First-principles data

Task: estimate the rev-vdW-DF2 result for the transition state for diffusion of B into the Co/Si-terminated CoSi(100) surface (1.3 B atoms/nm², between its most stable site on the surface and that up to 2.15 Å deep).
Answer: height of B relative to the top atomic plane of the clean surface -0.15 Å, B–Co NN distance 1.82 Å, B–Si NN distance 2.03 Å and AIM atomic charge q_B -0.75 e

Q: What does scalar-relativistic MP2 give for a pair of neutral Ru and Ir atoms in vacuum (lowest state found, head-on (180° c.m. scattering), c.m. energies) (remark: not checked against measurements; lacks spin-orbit coupling, which matters here; far from CCSD(T), as second order isn't enough)?
A: The minimum approach distance at an energy of 1 eV is 1.677 Å, the minimum approach distance at an energy of 3 eV is 1.632 Å and the minimum approach distance at an energy of 10 eV is 1.530 Å.

Q: What does r2SCAN-D4//ωB97X-D3(BJ) give for the CO⁺ + AlBr3 + 2e⁻ fragmentation channel of gas-phase AlBr3(CO) under electron impact (remark: not checked against measurements)?
A: The thermochemical threshold at 0 K is 14.39 eV.

Task: estimate the harmonic transition-state theory on r2SCAN+rVV10//rev-vdW-DF2 result for the reaction of adsorbed TiBr4 with adsorbed AlH3 to give adsorbed AlH3Br and adsorbed TiBr3 on Al-terminated γ-TiAl(110) (remark: the same calculation in rev-vdW-DF2 missed its lab check on barriers; a lower path, on which other bonds change too, may exist; the slab's lower magnetic state isn't used).
Answer: log10 of the forward rate constant in s⁻¹ at 200 °C, per site at unit coverages 0.8, log10 of the forward rate constant in s⁻¹ at 300 °C, per site at unit coverages 3.0 and log10 of the forward rate constant in s⁻¹ at 400 °C, per site at unit coverages 4.5

Q: What does LC-ωPBE-D3(BJ)/SMD//B3LYP-D4 with no outer waters give for the aqueous equilibrium [Ca(H2O)9]²⁺ + HPO4²⁻ ⇌ [Ca(HPO4)(H2O)7] + 2 H2O (ligand, in any protonation state: phosphate) (remark: the same calculation in ωB97M-V/SMD missed its lab check; the method's mean absolute error on like measurements is 8.8 log units)?
A: The log stability constant (log₁₀ K) at 25 °C is 12.8.

Task: estimate the TASK on r2SCAN geometries result for F-43m 3C-SiC with Ga impurities filling 6.25% of the C sites (N_Ga = 3.0×10²¹ cm⁻³) (periodically repeated neutral dopants, lattice constants fixed at the undoped r2SCAN values, no SOC) (remark: not checked against measurements; its carriers are neither clearly free nor bound; the valence band edge is ill-defined).
Answer: calculated mean energy of the minority-spin Ga p level in the gap (above the valence band edge) 0.98 eV, calculated bottom of the minority-spin Ga p level in the gap (above the valence band edge) 0.55 eV, calculated top of the minority-spin Ga p level in the gap (above the valence band edge) 1.42 eV, filling of the minority-spin Ga p level in the gap 83 % and share on Ga of the minority-spin Ga p level in the gap 32 %

Q: What does PBE0-D3(BJ) give for the gas-phase reaction Sn(tBu)(NMe2)3 + NH3 → Sn(NH2)(NMe2)3 + isobutane (remark: not checked against measurements)?
A: The reaction enthalpy change, ΔH_rxn (298 K) is -23.1 kJ/mol and the ΔrS(298 K, 1 bar) is 27 J/(mol K).

Q: What does DFT-LDA give for polar orthorhombic HfO2 whose cation sites are 3.12% Y and 3.12% Sc, with 1.56% of the O sites vacant to compensate (cell relaxed to zero stress, single Hf30YScO63 SQS, all units switched together via the tetragonal structure) (remark: the same calculation in r2SCAN+rVV10 missed its lab check; real films switch at far lower fields)?
A: The intrinsic coercive field for forward switching, from the steepest slope of the energy path is 14.7 MV/cm and the backward intrinsic coercive field (maximum-slope estimate from the switching path) is 13.7 MV/cm.

Q: What does optB88-vdW//rev-vdW-DF2 give for the dissociation of adsorbed Al(C2H5)2F into adsorbed Al(C2H5)F and C2H5 on the Al-terminated Al3Ta(110) surface (remark: the same calculation in rev-vdW-DF2 missed its lab check; the top lies below the separated reactants or products)?
A: The transition-state energy relative to the adsorbed reactant is 0.05 eV and the transition-state energy relative to the gas-phase reactant is -1.70 eV.

Q: What does PBEsol on HSE06 geometries give for Ga on Si's site next to N on O's site in alpha-quartz SiO2 (P3221) (charge -1, spin 1/2, about C1 symmetry, nucleus: O with 1 Si at 1.58 Å and 1 Ga at 1.81 Å, 2.98 Å from the atom with the most spin)?
A: The isotropic ¹⁷O hyperfine constant A_iso is -0.19 MHz, the ¹⁷O dipolar hyperfine coupling T (A∥ = a_iso + 2T) is -2.12 MHz, the C_Q(¹⁷O) is -4.28 MHz and the Voronoi spin population of the atom is 0.011 electrons.

Task: estimate the RPBE on rescaled r2SCAN geometries result for a free-standing 3.92 nm thick (111) film of Cu (Fm-3m) (19 atomic layers, 300 K, current along [1-21]) (remark: not checked against measurements).
Answer: ballistic conductance per width G/W at -0.2 eV relative to the Fermi level 52.5 G₀/nm, ballistic conductance per width G/W at -0.1 eV relative to the Fermi level 53.1 G₀/nm, ballistic conductance per width G/W at +0.1 eV relative to the Fermi level 53.7 G₀/nm and ballistic conductance per width G/W at +0.2 eV relative to the Fermi level 53.8 G₀/nm

Task: estimate the scalar-relativistic PBE0 result for an isolated pair of neutral K and Zn atoms (lowest electronic state found, relative to the separate atoms) (remark: not checked against measurements).
Answer: interaction energy at a separation of 1.8 Å 5.783 eV, interaction energy at a separation of 2 Å 3.526 eV, interaction energy at a separation of 2.2 Å 2.187 eV, interaction energy at a separation of 2.4 Å 1.267 eV, interaction energy at a separation of 2.6 Å 0.688 eV and interaction energy at a separation of 2.8 Å 0.332 eV

Q: What does LAK ΔSCF on r2SCAN geometries give for an O atom (neighbours Ga at 1.79 Å (which has 4 O), In at 2.13 Å (5 O), In at 2.17 Å (4 O); 2.68 Å from the defect) at an O vacancy (charge 0; the missing O was bonded to 1 In, 2 Ga and 1 Zn; nearest metals Ga at 1.5 Å, In at 1.9 Å, Zn at 2.0 Å, Ga at 2.4 Å and In at 3.2 Å) in amorphous In-Ga-Zn oxide (In:Ga:Zn = 2:1:3) (remark: not checked against measurements; a learned potential made the glass)?
A: The E_B(O 1s) − ⟨E_B(O 1s, defect-free film)⟩ is -0.33 eV.

Q: What does transition-state theory on rev-vdW-DF2//r2SCAN+rVV10 give for CF3COOH adsorbed on a-Si3N4 slab terminated by NH2 (4.3 nm⁻²) and NH (4.3 nm⁻²) (supercell area of 1.16 nm²) (remark: not checked against measurements; one patch of a glass that a learned potential made; the slab has a lower form)?
A: The activation energy for molecular desorption from the Arrhenius equation at 250 °C is 0.79 eV, the log10 of the rate coefficient for molecular desorption in s⁻¹ at 150 °C is 8.0, the log10 of the rate coefficient for molecular desorption in s⁻¹ at 250 °C is 9.8, the log10 of the rate coefficient for molecular desorption in s⁻¹ at 350 °C is 11.0 and the log10 of the rate coefficient for molecular desorption in s⁻¹ at 450 °C is 11.9.

Task: estimate the r2SCAN-D4//ωB97X-D3(BJ) result for dissociative ionization of gaseous WH2F3 into WH2F2 + F⁺ + 2 e⁻ by electron impact (remark: not checked against measurements; a ground state's spin is unsure).
Answer: thermochemical threshold at 0 K 22.45 eV

Q: What does LDA on rescaled PBEsol geometries give for the close-packed B-type step (triangular microfacet) on the (111) surface of Al3Sc (scandium trialuminide) (L12 structure, unreconstructed, one layer high, from the vicinal (221) surface with terraces 8.3 Å wide, lowest-energy edge termination in PBEsol at midway chemical potentials, whose least coordinated atom is Sc with 7 neighbours, with 0.33 more Sc atoms per period than the crystal and its terraces would have) (remark: the same calculation in r2SCAN+rVV10 missed its lab check)?
A: The ledge energy per edge period with μ at the mean of its pure-element bounds is 665 meV, the formation energy per unit length of step edge (chemical potentials centered between the pure-element bounds) is 116.5 meV/Å, the step energy per repeat unit under Al-rich conditions (Δμ_Al = 0 relative to elemental Al) is 997 meV and the step energy per repeat unit under Sc-rich conditions (Δμ_Sc = 0 relative to elemental Sc) is 333 meV.

Task: estimate the a collision-limit estimate on PBE0-D3(BJ) result for the gas-phase reaction Si(NMe2)3(O2CH) → Si(NMe2)3 + O2CH (remark: not checked against measurements).
Answer: log10 of the upper-bound first-order rate constant (s⁻¹) in the high-pressure limit at 200 °C -34.6, log10 of the upper-bound first-order rate constant (s⁻¹) in the high-pressure limit at 300 °C -25.1 and log10 of the upper-bound first-order rate constant (s⁻¹) in the high-pressure limit at 400 °C -18.4

Q: What does a collision-limit estimate on r2SCAN-D4//PBE0-D3(BJ) give for the gas-phase reaction [Au(iPr-fmd)]2 → 2 Au(iPr-fmd) (iPr-fmd: N,N'-diisopropylformamidinato) (remark: not checked against measurements)?
A: The log10 of the upper-bound first-order rate constant (s⁻¹) in the high-pressure limit at 200 °C is -35.5, the log10 of the upper-bound first-order rate constant (s⁻¹) in the high-pressure limit at 300 °C is -25.4 and the log10 of the upper-bound first-order rate constant (s⁻¹) in the high-pressure limit at 400 °C is -18.3.

Q: What does ωB97M-V/C-PCM//B3LYP-D4 give for the aqueous cleavage of the Si-O bond of Si(CH3)3-OSi(OH)3 (a cluster model of a silylated oxide or low-k film) by H2SO4 (3 more waters included explicitly, 1 mol dm⁻³ etchant with its components already associated, proceeds directly with no adduct) (remark: this method missed its lab check; the change with temperature is unreliable)?
A: The log10 of the per-bond transition state theory rate in s⁻¹ at 80 °C with 1 M preformed etchant complex is -2.5 and the log10 of the per-bond transition state theory rate in s⁻¹ at 160 °C with 1 M preformed etchant complex is -1.4.

Q: What does ωB97X-D3(BJ) give for the transition state of the gas-phase silylation MoO2Cl2 + SiH4 → MoO2(SiH3)Cl + HCl (singlet path)?
A: The H···Cl separation in the nascent bond is 1.45 Å and the forming-bond H-Cl Mayer BO is 0.55.

Q: What does HISS give for V_O near the SiO2/GaN interface on the polar faces of GaN (SiO2/GaN interface #1 (Ga-polar, (0001)), 4.4 Å on the amorphous SiO2 side, bonded to 2 Si) (remark: one site in one model; one charge is only metastable; the defect moves or rebonds away from this site; a nearby site is lower; a lower state of another sort isn't counted; not converged with the cell's size; the same calculation in HSE06 missed its lab check)?
A: The trap energy E_T − E_V for the +2/+1 transition, with respect to the GaN valence band is 6.63 eV.

Task: estimate the PBEsol ΔSCF on HSE06 geometries result for a Si atom (bonded to 1 O at 1.66 Å and 3 C at 1.78 to 1.94 Å; 1.8 Å from the defect's centre; 0.1 Å into the 4H-SiC from the interface) at a C dangling bond (backed by three Si) (charge -1; 0.2 Å into the 4H-SiC from the interface) in a stack of heterostructure of SiO2 on 4H-SiC with (1-100) substrate orientation (remark: atoms' shifts narrowly missed their lab check; one small model of the interface; the frozen core made Si's shifts 12% too large in test molecules).
Answer: ΔBE(Si 2p) vs. the interior average of defect-free 4H-SiC -0.35 eV, initial-state contribution to the Si 2p core-level shift relative to the mean line position inside defect-free 4H-SiC -0.66 eV and Si 2p CLS, final-state part (ref. mean line inside defect-free 4H-SiC) 0.31 eV

Task: estimate the binary-encounter-Bethe (BEB) theory on Hartree-Fock orbitals with an ωB97M-V threshold result for gaseous SnH2Et2 (name: diethyldihydridotin) (remark: not checked against measurements).
Answer: maximum total EI cross section 15.9 Å² and electron ionization (EI) cross-section peak energy 68 eV

Task: estimate the scalar-relativistic MP2 result for an isolated pair of neutral Sn and La atoms (lowest electronic state found, relative to the separate atoms) (remark: not checked against measurements).
Answer: interaction energy at a separation of 1.6 Å 31.83 eV, interaction energy at a separation of 2.2 Å 0.919 eV, interaction energy at a separation of 2.4 Å -1.121 eV and interaction energy at a separation of 2.6 Å -2.116 eV